DFT results

MgHf2N3I(110) surface (space group P4/mmm), 9.0 Å thick layer by DFT (PBE) -> ionization energy 4.69 eV
CuPt-ordered In0.5Al0.5P(11-20) surface, 12.1 Å thick layer by rVV10 -> ionization energy 5.55 eV
Bi2O2S(100) surface (space group I4/mmm), 7.6 Å thick layer by DFT (PBE) -> ionization energy 4.91 eV
SnPt2S6 (space group C2/m), sheet, 1 layer by rev-vdW-DF2 -> ionization energy 6.30 eV
Sb2Se2Te (space group R3m), 2D form, layer count 1 by DFT-LDA (remark: doubtful) -> ionization energy 5.19 eV
GaTe, 2D form by DFT (PBE) -> ionization energy 4.94 eV
CsRbGa2S4 (space group C2), (100) surface, 14.1 Å film by PBE+D4 -> ionization energy 4.80 eV
rhombohedral LiNbO3(11-20) surface (space group R3c), 10.3 Å thick layer by HSE06@PBE -> ionization energy 8.16 eV
In2GaAsSb2(100) surface (space group Imm2), 8.9 Å thick layer by revPBE+D3 -> ionization energy 4.40 eV
ordered Hf0.5Zr0.5S2 (space group C2/m), 2D form, 2-layer slab by HSE06@PBE -> ionization energy 6.94 eV
ordered Ge0.8Si0.2(100) surface (space group C2/m), film thickness: 5.7 Å, termination: H by DFT-LDA (remark: doubtful: the cell's symmetry or starting geometry may have kept it from a lower structure) -> ionization energy 5.01 eV
ordered In0.5Al0.5N(11-20) surface (space group P3m1), 10.0 Å thick layer by DFT (PBE) -> ionization energy 5.26 eV